We ran LDA on polar orthorhombic (Pca21) HfO2 with Eu on 6.25% of the cation sites and compensating vacancies on 1.56% of the O sites (stress-free, one quasi-random Hf30Eu2O63 cell, uniform polarization reversal with oxygen crossing the cation planes, through Pbcm) (remark: not checked against measurements) and found that its polarization switching barrier is 156.7 meV per formula unit, its reaction energy of polarization switching, E_final − E_initial, without dopant rearrangement is 3.5 meV per formula unit and its half of the polarisation reversal 2P_s along the c-axis is 66.6 μC/cm².
When NaCl-type Al0.67Sc0.33N with 4.17% Ca and 4.17% Hf substitution on the cation sublattice (no applied stress, one SQS realization with cell contents Al28Sc16Hf2Ca2N48) is calculated with GGA-PBEsol (remark: the same calculation in r2SCAN+rVV10 missed its lab check), the total energy difference with respect to the wurtzite phase is 19.1 meV per formula unit.
We ran r2SCAN ΔSCF on the nearest metal to an H on metal at interstitial H (charge -1) in amorphous In-Ga-Zn-O (In:Ga:Zn = 1:2:1) (remark: not checked against measurements; a learned potential made the glass; without the cell's charged background, about 0.2 eV higher per unit of positive charge; some sites include a lasting rearrangement of the glass; most sites probably have a lower form) and found that its average In 3d chemical shift at 4 indium sites from the mean indium binding energy in the defect-free film is 0.04 eV, its lowest In 3d chemical shift from the mean indium binding energy in the defect-free film (4 sites where the atom is indium) is -0.26 eV and its In 3d core-level binding energy shift relative to the In average in the defect-free film (maximum over 4 sites where the atom is In) is 0.40 eV.
When MgZnO2 (space group 26, Pmc2₁) with an Si concentration of 6.6×10²⁰ cm⁻³ on Zn sites (3.12% of them) (ordered alloy, periodically repeated neutral dopants, lattice constants fixed at the undoped r2SCAN values, no SOC) is calculated with r²SCAN (remark: not checked against measurements), the shift of the lowest VBM sublevel (doped − undoped) is -0.144 eV, the spectral weight carried by the lowest component of the split valence band maximum is 8 %, the doping-induced shift of the second-lowest VBM-derived level is -0.072 eV, the share of the valence-band-edge spectral weight in the second-lowest split level is 26 %, the doping shift of the third-lowest level of the split valence-band edge is 0.074 eV and the percentage spectral weight of the third-lowest split VBM level is 56 %.
We ran HSE on an As vacancy with added F near the interface of Al2O3 on As-terminated GaAs(001) (0.7 Å into the GaAs from interface 1, the upper As-terminated (001) face of GaAs against Al2O3) (remark: one site in one model; includes a wider rearrangement of the stack; the defect moves or rebonds away from this site; its depth differs with its charge; not checked against measurements) and found that its F binding energy relative to the gas-phase atom (positive when bound, EF midway between the VBM and CBM of GaAs) is 6.29 eV and its F removal energy referenced to the free atom at EF = Ev + Eg of GaAs (positive if bound) is 5.66 eV.
When vacancy-compensated Y-doped ZrO2 (monoclinic, P21/c) with 12.5% Y on cation sites and 3.12% vacancies on O sites (film constrained in plane to the (001) net of the polar phase, biaxially strained by 0%, own lowest-energy orientation, alloy modeled by one Zr28Y4O62 SQS) is calculated with GGA-PBEsol (remark: not checked against measurements), the mean static dielectric constant at fixed strain is 20.1, the static κ normal to the film at fixed strain, long axis out-of-plane, 2-fold axis in-plane is 17.4, the direction-averaged optical permittivity is 5.12, the smallest principal component of the clamped static dielectric tensor is 17.3, the intermediate principal static dielectric constant at constant strain is 21.1 and the ε_max^S (static, largest principal value) is 22.0.
We ran r2SCAN on HSE06 geometries on the (Be_Al–Be_Al) defect complex in wurtzite aluminum nitride (#186) (charge -1, spin 1/2, about Cs symmetry, nucleus: N with 1 Be at 1.71 Å and 3 Al at 1.88 Å, 3.22 Å from the atom with the most spin) and found that its e²Qq/h (¹⁴N) is -0.32 MHz and its atomic spin population (Voronoi partitioning) is 0.021 electrons.
When O-site vacancy in 1:1 In:Ga amorphous oxide (cation atomic ratio) (7 sites averaged, 2 In and 1 Ga around the O site, EF at the conduction band minimum, chemical potential referenced to ½O2) is calculated with HSE (remark: a learned potential made the glass; not checked against measurements), the defect formation energy, q = +2 is 3.07 eV.
When the reaction Si-C + HCl → Si-Cl + H-C of one molecule with one Si-C bond in hydrogenated amorphous silicon carbonitride (SiCN:H) with 21% H (modelled as Si46N32C26H28) (at one 1.96 Å bond picked for a low transition state and as typical, with the attacked Si bonded to 2 N and 2 C, and the leaving C to 1 H and 3 Si at angles of 106°, 114° and 120° to the bond) is calculated with rev-vdW-DF2 on r2SCAN+rVV10 geometries (remark: not checked against measurements; the glass is a bond-switching model; this glass's gap and easiest reactions may be those of defects), the energy of the molecular precursor state relative to the gas-phase molecule plus the empty glass is -0.57 eV.
We ran HSE06//r2SCAN+rVV10 on tetragonal SrTiO3(001) (TiO2 termination), clean at the outset, carrying 9.9 adsorbed HCl per nm² (surface area of 1.21 nm² per cell) (remark: a rebuilt layer, which a real surface needn't reach) and found that its E_VBM − E_vac for the upper half of the slab is -8.59 eV and its E_LUMO − E_vac for the upper half of the slab is -5.26 eV.
We ran r2SCAN molecular dynamics on the recoil ejection of HfF5 from the surface of rearranged form of amorphous HfO2 with F, then modified (O replaced by 2 F: 3.3 per nm²) (collective outward surface-normal recoil of 15.99 eV on HfF5 with its co-shared ligands, 1 Hf-O, 1 Hf-F and 4 F-Hf substrate bonds, Hf 2.21 Å below the highest atom, 1.19 nm² cell, 0 K, one trajectory) (remark: may be off, as the trajectory didn't conserve energy well; a learned potential made the glass) and found that its pull-back force on HfF5 at 15.97 fs is 5.82 eV/Å, its pull-back force on HfF5 at 32.35 fs is 4.71 eV/Å, its pull-back force on HfF5 at 53.14 fs is 3.15 eV/Å, its pull-back force on HfF5 at 72.81 fs is 2.30 eV/Å, its pull-back force on HfF5 at 93.38 fs is 1.49 eV/Å and its pull-back force on HfF5 at 117.95 fs is 1.36 eV/Å.
We ran r²SCAN on an O atom (bonded to 4 In; 3.03 Å from the defect) at an O vacancy (charge +2; the missing O was bonded to 2 In and 2 Zn; nearest metals Zn at 1.8 Å, Zn at 2.0 Å, In at 2.4 Å, In at 2.4 Å and Ga at 3.1 Å) in amorphous In-Ga-Zn-O (In:Ga:Zn = 5:1:3) (remark: such values missed their lab check; a learned potential made the glass; includes a lasting rearrangement of the glass; the sign means little, as η is near 1) and found that its NQCC C_Q for ¹⁷O is 2.67 MHz and its quadrupole asymmetry parameter η is 0.98.
When a wurtzite Al0.67Sc0.33N(0001) film sandwiched between two Pt(111) electrodes under short-circuit boundary conditions (8 cation planes thick, ordered alloy with zigzag chains of the rarer cation, fcc Pt strained to fit the film, abrupt single-domain model, with 1 N removed and 1 O added for each outermost cation at its top interface) is calculated with TASK on r2SCAN+rVV10 geometries (remark: not checked against measurements; a band edge is near the Fermi level in r2SCAN+rVV10, so carriers may spill into the film), the Δ[(φn,top + φn,bottom)/2] between polarization states (up − down) is -1.40 eV.
We ran ωB97M-V/C-PCM//B3LYP-D4 on the rupture of the Si–N linkage of Si(NH2)F2-NHSiH3, a molecular model of silicon nitride, by HF together with HCl in aqueous medium (3 additional explicit water molecules, 1 M preassociated etchant, associative pathway) (remark: this method missed its lab check) and found that its ΔG(TS4) vs. separated reactants (Si-N breaks, H transfer, 25 °C) is -49.4 kJ mol⁻¹ and its Gibbs energy ΔG of the post-reactive complex relative to the reactants at infinite separation (25 °C) is -116.0 kJ mol⁻¹.
We ran r²SCAN on Cr on Si's site at the Si core of the Frank partial of vacancy type in silicon carbide (SiC) (#186) (4H, 1/4[0001] Burgers vector, ⟨11-20⟩ line, (0001) fault, lowest core configuration found, one defect per 12.3 Å of dislocation line) and found that its nearest-neighbor distance of Cr in bulk, q = 0 is 1.95 angstrom, its Löwdin atomic charge on Cr in the bulk (q = 0) is 1.12 e, its Hirshfeld magnetic moment of Cr in the bulk in charge state 0 is 1.94 Bohr magnetons and its defect-induced volume change upon relaxation in the bulk, charge 0 is 3.0 Å3.
We ran r2SCAN ΔSCF on r2SCAN+rVV10 geometries on a C atom (bonded to 3 H and C; one of 3 alike) of intact adsorbed tBuNH2 on bare Rh(111) (coverage 1.01 per nm²) (remark: its lab check passed, but had no case like this) and found that its C 1s BE (vs. EF, one-point calibration to experiment) is 284.56 eV.
We ran GGA-PBEsol on the band of the symmetric Si-O stretch of O bonded to Ga and Si (mixed with the Ga-O stretch of O bonded to Ga and Si; one mode per cell) at the reacting site after the step O-H* + O-SiH2(NHtBu)* → (O)2SiH2* + tBuNH2 (earlier: SiH2(NHtBu)2 binds at O-H and loses NHtBu as tBuNH2) on amorphous InGaZnO4 slab bearing 6.9 OH per square nanometer of surface (in-plane cell area of 1.2 nm²) (remark: not checked against measurements; one small patch, and a learned potential made the glass; the product may have lower forms; rough, from few k-points) and found that its sum of the two in-plane components of the infrared intensity per cell is 21 km/mol.
We ran transition-state theory on RPBE//r2SCAN+rVV10 on the reaction O-GaEt2* + NH2 → O-GaEt(CH2CH2)* + NH3 (hydrogen abstraction by a radical; following O-H* + GaEt3 → O-GaEt2* + C2H6; the grafted Ga is bonded to one O and one OH of the surface) on hydroxylated α-cristobalite SiO2(101) (single silanols, 4.9 OH/nm²) (in-plane supercell area of 1.63 nm²) (remark: not checked against measurements; depends by tenths of an eV on whether the radical is hydrogen-bonded; depends on whether the radical takes a hydrogen bond) and found that its log10 of the reaction rate per free site (s⁻¹) from the gas phase at 1 Torr and 200 °C is 3.9, its log10 of the reaction rate per free site (s⁻¹) from the gas phase at 1 Torr and 300 °C is 3.5 and its log10 of the reaction rate per free site (s⁻¹) from the gas phase at 1 Torr and 400 °C is 3.3.
When the (C_B–Mg_B) defect complex in boron nitride (BN) (#216) (energetically preferred configuration in each charge state) is calculated with HSE (remark: not checked against measurements), the ε(0/2−) − Ev is 5.61 eV, the dε(0/-2)/dP, referenced to the VBM is 17 meV/GPa and the d[EC − ε(0/-2)]/dP is -14 meV/GPa.
When an ordered monolayer of the amine C10H6F17N (R-NH2 → RNH2*, R = 1H,1H,2H,2H-perfluorodecyl) on unfunctionalized RuAl(110) (3.19 × 10¹⁴ molecules/cm², 2 per cell) is calculated with r2SCAN+rVV10 on rev-vdW-DF2 geometries (remark: not checked against measurements; r2SCAN+rVV10's magnetism here may be an artefact), the SAM formation energy per molecule vs the unfunctionalized surface and gas-phase precursor (negative if exothermic) is -2.07 eV and the work function Φ of the uncoated substrate is 4.82 eV.
When thermal ALD of CuAl2 on Al/Cu-terminated θ-CuAl2(101) from Cu(P(CH3)3)Cp, then Al(CH3)3 (doses: 10 Pa for 2 s then 100 Pa for 10 s, with 5 s purges) is calculated with a mean-field microkinetic model on RPBE//rev-vdW-DF2 (worse than guessing on published processes) (remark: this model missed its lab check; the precursor already loosens a ligand as it lands; the model has no sink for the precursor's carbon, so any that stays limits growth; saturation is unsure, as dense layers rebuild the surface; growth; the amount may depend on the film's assumed reach; the co-reactant alone keeps depositing its own metal), the net Al GPC at 400 °C is 27 atoms/nm² and the net Cu GPC at 400 °C is 10 atoms/nm².
We ran DD-PBE0 on HSE06 geometries on Zn_i in zinc-blende SiGe (ordered alloy, q = +1, S = 1/2, near-Td) and found that its total spin population on the Ge atoms is 0.34 electrons, its total spin population on the Si atoms is 0.46 electrons and its total spin population on the Zn atoms is 0.20 electrons.
We ran RPBE on r2SCAN geometries on the recoil ejection of Al from the surface of initially bare NiAl(110), then modified (added Cl: 4.3 per nm²) (kick along the outward normal to the Al atom, which has 6 Al-Ni, 4 Al-Al and 1 Al-Cl bonds to the surface and lies 1.92 Å below the highest atom, 0.92 nm² cell at 0 K) (remark: not checked against measurements) and found that its neutral Al removal energy at frozen geometry is 4.86 eV.
We ran DD-r2SCAN on the (La_Al–H_i) defect complex in sapphire (alumina) (energetically preferred configuration in each charge state) (remark: not checked against measurements) and found that its lowest of the three principal elastic dipole components, charge -1, Fermi level pinned to the VBM (positive = lattice dilation) is 14.9 eV, its median eigenvalue of Pij for q = -1 and EF = Ev (positive = lattice expansion) is 47.6 eV and its highest principal component of the elastic dipole tensor, P_max (charge state -1, Fermi level at the valence band maximum, positive for expansion of the host) is 61.9 eV.
We ran ωB97M-V/C-PCM//B3LYP-D4 on Si-O bond breaking by H3PO4(aq) in SiO2 modeled as a Si(OH)3-OSi(OH)3 cluster (plus 3 explicit H2O, etchant conc. 1 M, proceeding associatively) (remark: this method missed its lab check) and found that its Gibbs energy change ΔG for forming the prereaction complex from the separated reactants at 25 °C is -3.2 kJ mol⁻¹.
We ran ωB97M-V/SMD//B3LYP-D4 on the oxidation of the Ge–Ge bond in the Ge model cluster Ge(GeH3)3-GeH3 by aqueous H2O2 (3 additional explicit water molecules, 1 M etchant, single-step oxidation) (remark: this method missed its lab check; ωB97M-V's barriers for Ge and SiGe are far above those from measured etch rates) and found that its log10 of the Eyring rate constant per bond (s⁻¹) at 25 °C and 1 M etchant is -17.7 and its base-10 logarithm of the second-order rate constant per bond in L/(mol·s) from the Eyring equation at 25 °C and infinite dilution is -17.7.
We ran HSE on an O vacancy near the interface of SiO2 on a Si0.75Ge0.25(110) layer strained to the Si lattice (at a depth of 3.4 Å in amorphous SiO2 from interface 2, 2-fold coordinated by Si) (remark: one site in one model; one charge is only metastable; the carrier is trapped on other atoms nearby; its rebonding leaves an atom further out short of a bond; this method missed its lab check) and found that its E(+1/0) − EV, with EV of Si0.75Ge0.25 is -1.03 eV, its energy from the +1/0 defect transition level up to the Si0.75Ge0.25 CBM is 1.93 eV, its (+1/0) charge transition level above the a-SiO2 VBM is 2.83 eV and its trap level (+1/0) below EC of a-SiO2 is 4.64 eV.
When gas-phase oxidative addition of SiH2Cl2 at Rh(hfac)(CO)2 to form RhH(SiHCl2)(hfac)(CO)2 (hfac: hexafluoroacetylacetonate) is calculated with ωB97X-D3(BJ), the partial charge on the product's rhodium atom (Hirshfeld scheme) is 0.28 e.
When the (Al_La–Zr_La) defect complex in hexagonal lanthanum oxide (charge 0, spin 1/2, about Cs symmetry, nucleus: O with 1 Al at 1.84 Å, 1 Zr at 2.20 Å and 2 La at 2.49 Å, 2.2 Å from the atom with the most spin) is calculated with r2SCAN on HSE06 geometries (remark: this charge is never the stable one; in a test radical the isotropic part was over 25% off the all-electron value), the isotropic hyperfine parameter a for ¹⁷O is -9.81 MHz and the anisotropic part b of the ¹⁷O hyperfine interaction (A∥ = a_iso + 2b) is -1.27 MHz.
When a Ga atom (bonded to 4 O; 3.05 Å from the defect) at an O vacancy holding two H (charge 0; as two H on metals; the missing O was bonded to 2 In and 1 Zn; nearest metals Zn at 2.0 Å, In at 2.1 Å, Zn at 2.9 Å, In at 3.1 Å and Zn at 3.4 Å) in amorphous In-Ga-Zn-O (In:Ga:Zn = 2:1:2) is calculated with r²SCAN (remark: not checked against measurements; a learned potential made the glass; includes a lasting rearrangement of the glass; with the core hole its sign may differ), the initial-state gallium 1s core-electron binding energy minus its mean value in the film without defects is 0.09 eV and the ΔEB(Ga 1s, initial state) with respect to the same site in the defect-free cell is 0.00 eV.
When the reaction Co(tmeda)Cl2* + AlH3* → Co(tmeda)Cl* + AlH3Cl* on Co(0001) (tmeda: tetramethylethylenediamine) is calculated with r2SCAN+rVV10//rev-vdW-DF2 (remark: this method puts whole depositions too far uphill; a bond is so stretched that an adsorbate may be little more than its pieces; a pose with a barely broken bond is lower), the energy change of the surface reaction, each species adsorbed on its own is -0.50 eV.
When gaseous La(OH)(OiPr)2 (name: hydroxodiisopropoxolanthanum) is calculated with ωB97M-V//ωB97X-D3(BJ) (remark: not checked against measurements), the IP_vert is 9.01 eV, the adiabatic ionization potential is 8.14 eV, the electron affinity (vertical) is 0.23 eV, the adiabatic EA is 0.32 eV and the vertical photodetachment energy of the anion is 0.46 eV.